Calculations on Pt3Pd6CaSr2 (space group R-3m) with r2SCAN yield a NN Pd–Pt separation of 2.67 Å, a NN Sr–Pd separation of 3.12 Å and a NN Ca–Pt separation of 3.14 Å.
Calculations on Np2PH2Se (space group P-3m1) with r2SCAN yield a NN Np–H separation of 2.27 Å, a NN Np–P separation of 2.86 Å and a NN H–Se separation of 2.99 Å.
With r2SCAN, we obtain for PdBa2Si (space group Amm2) a NN Pd–Si separation of 2.44 Å, a NN Ba–Si separation of 3.26 Å and a NN Ba–Pd separation of 3.27 Å.
With r2SCAN, we obtain for Zn3Mo2Sc4C3 (space group C2/c) a NN Mo–C separation of 2.03 Å, a NN Sc–C separation of 2.27 Å and a Zn–Zn nearest-neighbor distance of 2.50 Å.
With r2SCAN, we obtain for YRh2Sn4 (space group Pnma) a NN Rh–Sn separation of 2.68 Å and a NN Y–Sn separation of 3.14 Å.
With r2SCAN, we obtain for Ga2ZnPd2Y (space group P-3m1) a NN Pd–Ga separation of 2.52 Å, a NN Pd–Zn separation of 2.67 Å and a NN Y–Ga separation of 3.03 Å.
With r2SCAN, we obtain for In3Zn (space group Pnma) a NN Zn–In separation of 2.80 Å.
With r2SCAN, we obtain for YInWO6 (space group P42nm) a NN W–O separation of 1.90 Å, a NN In–O separation of 2.15 Å and a NN Y–O separation of 2.21 Å.
Calculations on K3MnCl5 (space group I4/mcm) with r²SCAN+U+rVV10 yield a NN Mn–Cl separation of 2.34 Å and a NN K–Cl separation of 3.04 Å.
Calculations on Cu2Pt2Pd (space group Cmmm) with r2SCAN yield a NN Pd–Cu separation of 2.63 Å and a NN Pt–Cu separation of 2.63 Å.
With r2SCAN, we obtain for Ni2MnZr2 (space group Immm) a Ni–Ni nearest-neighbor distance of 2.41 Å, a NN Mn–Ni separation of 2.45 Å and a NN Zr–Ni separation of 2.67 Å.
Calculations on GaInZnMg2 (space group P2_1/m) with r2SCAN yield a NN Zn–Ga separation of 2.56 Å, a NN Zn–In separation of 2.72 Å and a NN Mg–Zn separation of 2.82 Å.
Calculations on AlScPo3 (space group Ama2) with r²SCAN+rVV10 yield a NN Al–Po separation of 2.68 Å and a NN Sc–Po separation of 2.98 Å.
Calculations on Al2Ni2Si (space group Pmmn) with r2SCAN yield a NN Ni–Si separation of 2.33 Å and a NN Ni–Al separation of 2.34 Å.
With r²SCAN+rVV10, we obtain for Pb2Cs3Br9 (space group P-3m1) a NN Pb–Br separation of 2.73 Å and a NN Cs–Br separation of 3.86 Å.
With r2SCAN, we obtain for Sn3Ag2Sr3 (space group Cmcm) a NN Ag–Sn separation of 2.83 Å, a NN Sr–Ag separation of 3.40 Å and a NN Sr–Sn separation of 3.41 Å.
With r2SCAN, we obtain for Ru3HfSc2Si3 (space group Amm2) a NN Ru–Si separation of 2.42 Å, a NN Sc–Si separation of 2.69 Å and a NN Hf–Si separation of 2.70 Å.
Calculations on ScAgTl2Cl6 (space group R-3) with r²SCAN+rVV10 yield a NN Sc–Cl separation of 2.48 Å, a NN Ag–Cl separation of 2.69 Å and a NN Tl–Cl separation of 3.18 Å.
Calculations on V4MoMn3 (space group P4/mmm) with r2SCAN yield a NN V–Mn separation of 2.57 Å and a NN V–Mo separation of 2.62 Å.
With r²SCAN+rVV10, we obtain for NbFr2At6 (space group I4/mmm) a NN Nb–At separation of 2.87 Å and a NN Fr–At separation of 4.15 Å.
Calculations on Ca6Sr2P (space group Fm-3m) with r2SCAN yield a NN Ca–P separation of 2.88 Å and a NN Sr–Ca separation of 4.05 Å.
With r2SCAN, we obtain for Ga3RuZr2 (space group P6_3/mmc) a NN Ru–Ga separation of 2.60 Å and a NN Zr–Ga separation of 2.99 Å.
Calculations on HfBiGe2O8 (space group I-4m2) with r2SCAN yield a NN Ge–O separation of 1.75 Å, a NN Hf–O separation of 2.14 Å and a NN Bi–O separation of 2.23 Å.
With r2SCAN, we obtain for Ca5C2Se (space group Cm) a C–C nearest-neighbor distance of 1.27 Å, a NN Ca–C separation of 2.47 Å, a NN Ca–Se separation of 2.86 Å and a Ca–Ca nearest-neighbor distance of 3.64 Å.